Calculated properties

Al2TaPO8 (#65), at 6 GPa | DD-r2SCANH | calculated Eg (direct): 4.077 eV
SiAs2O7 (#176) | HSE | calculated Eg (direct): 5.341 eV
BaZnO2 (#152), -1.6% biaxial strain in the (10-10) plane | HSE | calculated Eg (direct): 4.034 eV | E(ε) − E(0): 3.851 meV atom⁻¹ | average in-plane normal stress (+ tensile, − compressive): -2.164 GPa
K3Mg2F7 (#139), -1% biaxial strain in the (001) plane | r2SCAN0 | calculated Eg (direct): 10.56 eV
C4H11NO2S (Pmn21) | HISS | calculated Eg (direct): 8.883 eV | harmonic mean of the directional hole effective masses: 1.450 m_e
Si7Ge2Sn5 (R3m), at 1 GPa | r²SCAN (remark: doubtful: the gap is so narrow that the bands may be crossed or inverted) | calculated Eg (direct): 0.082 eV
BaSrZnP2 (Cmc21) | LMBJ | calculated Eg (direct): 1.479 eV
alpha-CF4 (C2/c), at 4 GPa | CAM-B3LYP | calculated Eg (direct): 15.88 eV
Pb3Hg2S4Se (I-4m2) | GGA-PBEsol | calculated Eg (direct): 0.778 eV
C6H4F4Br2Bi2 (#2) | r2SCAN+D3(BJ) | calculated Eg (direct): 1.274 eV
VS2H (R3m) | HSE06+D3 | calculated Eg (direct): 2.974 eV | harmonic mean of the directional hole effective masses: 1.394 m_e
CsGeS3 (#2) | GGA-PBEsol | calculated Eg (direct): 1.602 eV
C6N4 (#14) | DD-RSH-CAM | calculated Eg (direct): 4.756 eV
C14H4Se12 (#2), on the lattice of C14H4S12 | r2SCAN+D3(BJ) | calculated Eg (direct): 0.809 eV
Ti2FePdSb2 (I-42d) | GGA-PBEsol | calculated Eg (direct): 0.824 eV
BaRa2In3Si3H3 (R3) | revPBE0 | calculated Eg (direct): 1.990 eV
Al4PAsBiSb (#6) | r²SCAN | calculated Eg (direct): 0.659 eV
PbCO3 (#59), at 4 GPa | revPBE0 | calculated Eg (direct): 6.128 eV; vs experimental value: PbCO3 (Pnma) at ambient pressure: band gap = 4.4 eV
CdPbF6 (#148), at 6 GPa | GW (G₀W₀@PBE) | calculated Eg (direct): 5.046 eV
Li4SiGeS6 (#8) | HSE | calculated Eg (direct): 2.416 eV
Bi4STe5 (#8), +0.75% shear strain between [010] and [001] | HSEsol | calculated Eg (direct): 0.818 eV
γ-Si3N4 (Fd-3m), -1.6% uniaxial strain along [110] | HSE | calculated Eg (direct): 4.656 eV | E(ε) − E(0): 4.658 meV atom⁻¹ | tension-positive uniaxial stress: -11.33 GPa; vs experimental value: unstrained Si3N4 (c (cubic), Fd-3m): band gap = 4.8 eV
R-Nb2O5 (#12), -1.2% uniaxial strain along [001] | vdW-DF3-opt1 | calculated Eg (direct): 2.802 eV; vs experimental value: unstrained Nb2O5 (orthorhombic, Pbam): band gap = 3.5 eV
CSe2 (#136) | HSE06+D3 | calculated Eg (direct): 3.254 eV | single-crystal elastic constant C11: 2.76 GPa | single-crystal elastic constant C12: 2.77 GPa | single-crystal elastic constant C13: 2.48 GPa | single-crystal elastic constant C33: 3.89 GPa | single-crystal elastic constant C44: 0.92 GPa
SrLa2Te2F4 (#139), -1% uniaxial strain along [001] | GGA-PBEsol | calculated Eg (direct): 0.599 eV
AlHf2NbO8 (#119), -0.8% biaxial strain in the (001) plane | DD-RSH-CAM | calculated Eg (direct): 5.245 eV | median ħω of optical transitions: 11.36 eV
C4H12Si (Pnma), at 6 GPa | HSE06+D3 | calculated Eg (direct): 8.008 eV
TiSnPtS6 (#163) | MS-PBEl | calculated Eg (direct): 1.050 eV
HfSn2SiO8 (#71) | LDA | calculated Eg (direct): 2.082 eV
C4H6I2N2Zn (#63), at 2 GPa | r2SCAN+D3(BJ)-ATM | calculated Eg (direct): 4.030 eV
C8H8Br4 (#14), at 0.5 GPa | DD-PBE0 | calculated Eg (direct): 5.689 eV
SnGeSSe (Pm) | HSE | calculated Eg (direct): 1.294 eV